DFT results

## SiGe (space group F-43m) doped with Cd to 1.5×10²¹ cm⁻³ (6.25% substitution of Si), ordered alloy, periodic array of neutral dopants, at the undoped r2SCAN lattice
r2SCAN meta-GGA results
remark: not checked against measurements
mean linear eigenstrain of the cell: 0.495 %
dopant lattice expansion coefficient β = (Δa/a)/N: 3.38 Å3
theoretical band gap change due to dopant-induced lattice strain alone: 0.023 eV

## AlN (hexagonal, P63mc) with 2.78% Si occupancy on the Al site (1.3×10²¹ cm⁻³), periodic array of neutral dopants, at the undoped r2SCAN lattice, site symmetry m
r2SCAN meta-GGA results
remark: not checked against measurements; another form is close in energy, and other methods may prefer it
mean linear eigenstrain of the cell: -0.051 %
Δc/c upon cell relaxation: 0.244 %
lattice strain ε⊥c for an unconstrained cell: -0.199 %
dopant lattice expansion coefficient β = (Δa/a)/N: -0.38 Å3
theoretical band gap change due to dopant-induced lattice strain alone: 0.038 eV

## InGaZnO4 (R3m) with Ce on 6.25% of the Ga sites (7.7×10²⁰ cm⁻³), crystal with Ga and Zn in separate layers, periodic array of neutral dopants, at the undoped r2SCAN lattice
r2SCAN meta-GGA results
remark: not checked against measurements
mean linear eigenstrain of the cell: 0.471 %
Δc/c upon cell relaxation: 0.446 %
lattice strain ε⊥c for an unconstrained cell: 0.484 %
dopant lattice expansion coefficient β = (Δa/a)/N: 6.15 Å3
theoretical band gap change due to dopant-induced lattice strain alone: -0.054 eV

## 2H-MoS2 (P63/mmc) with 6.25% of the S atoms replaced by Se (2.3×10²¹ cm⁻³), bulk layered crystal, periodic array of neutral dopants, at the undoped r2SCAN+rVV10 lattice
r2SCAN+rVV10 results
remark: not checked against measurements
mean linear eigenstrain of the cell: 0.329 %
Δc/c upon cell relaxation: 0.515 %
lattice strain ε⊥c for an unconstrained cell: 0.236 %
dopant lattice expansion coefficient β = (Δa/a)/N: 1.43 Å3
theoretical band gap change due to dopant-induced lattice strain alone: 0.024 eV

## BP (F-43m) with Si on 1.56% of the B sites (6.7×10²⁰ cm⁻³), periodic array of neutral dopants, at the undoped r2SCAN lattice
r2SCAN meta-GGA results
remark: not checked against measurements
mean linear eigenstrain of the cell: 0.252 %
dopant lattice expansion coefficient β = (Δa/a)/N: 3.76 Å3
theoretical band gap change due to dopant-induced lattice strain alone: 0.010 eV

## ZnO (P63mc) with La on 1.39% of the Zn sites (5.9×10²⁰ cm⁻³), periodic array of neutral dopants, at the undoped r2SCAN lattice
r2SCAN meta-GGA results
remark: not checked against measurements
mean linear eigenstrain of the cell: 0.336 %
Δc/c upon cell relaxation: 0.295 %
lattice strain ε⊥c for an unconstrained cell: 0.356 %
dopant lattice expansion coefficient β = (Δa/a)/N: 5.72 Å3
theoretical band gap change due to dopant-induced lattice strain alone: -0.014 eV

## 2H-MoSe2 (space group P63/mmc) with Sn replacing 4.17% of the Mo atoms (6.7×10²⁰ cm⁻³), bulk layered crystal, periodic array of neutral dopants, at the undoped r2SCAN+rVV10 lattice
r2SCAN+rVV10 results
remark: not checked against measurements
mean linear eigenstrain of the cell: 0.396 %
Δc/c upon cell relaxation: -0.304 %
lattice strain ε⊥c for an unconstrained cell: 0.746 %
dopant lattice expansion coefficient β = (Δa/a)/N: 5.89 Å3
theoretical band gap change due to dopant-induced lattice strain alone: -0.028 eV

## AlP (space group F-43m) doped with 3.8×10²⁰ cm⁻³ Ge occupying 1.56% of the P sublattice, periodic array of neutral dopants, at the undoped r2SCAN lattice, site symmetry 3m
r2SCAN meta-GGA results
remark: not checked against measurements; another form is close in energy, and other methods may prefer it
mean linear eigenstrain of the cell: 0.095 %
dopant lattice expansion coefficient β = (Δa/a)/N: 2.49 Å3
theoretical band gap change due to dopant-induced lattice strain alone: 0.005 eV

## SiGe (F-43m) with Zn on 6.25% of the Si sites (1.5×10²¹ cm⁻³), ordered alloy, periodic array of neutral dopants, at the undoped r2SCAN lattice
r2SCAN meta-GGA results
remark: not checked against measurements
mean linear eigenstrain of the cell: 0.087 %
dopant lattice expansion coefficient β = (Δa/a)/N: 0.59 Å3
theoretical band gap change due to dopant-induced lattice strain alone: 0.004 eV

## rutile GeO2 (P42/mnm) containing 2.2×10²¹ cm⁻³ substitutional Sn on Ge sites (6.25% site fraction), periodic array of neutral dopants, at the undoped r2SCAN lattice
r2SCAN meta-GGA results
remark: not checked against measurements
mean linear eigenstrain of the cell: 0.626 %
Δc/c upon cell relaxation: 0.765 %
lattice strain ε⊥c for an unconstrained cell: 0.556 %
dopant lattice expansion coefficient β = (Δa/a)/N: 2.80 Å3
theoretical band gap change due to dopant-induced lattice strain alone: -0.267 eV

## SiGe (space group F-43m) doped with 3.7×10²⁰ cm⁻³ Be occupying 1.56% of the Si sublattice, ordered alloy, periodic array of neutral dopants, at the undoped r2SCAN lattice
r2SCAN meta-GGA results
remark: not checked against measurements
mean linear eigenstrain of the cell: -0.094 %
dopant lattice expansion coefficient β = (Δa/a)/N: -2.58 Å3
theoretical band gap change due to dopant-induced lattice strain alone: -0.004 eV

## Ce-doped InGaZnO4 (R3m, 11.1% of In sites substituted, 1.4×10²¹ cm⁻³), crystal with Ga and Zn in separate layers, periodic array of neutral dopants, at the undoped r2SCAN lattice
r2SCAN meta-GGA results
remark: not checked against measurements
mean linear eigenstrain of the cell: 0.450 %
Δc/c upon cell relaxation: -0.095 %
lattice strain ε⊥c for an unconstrained cell: 0.723 %
dopant lattice expansion coefficient β = (Δa/a)/N: 3.30 Å3
theoretical band gap change due to dopant-induced lattice strain alone: -0.038 eV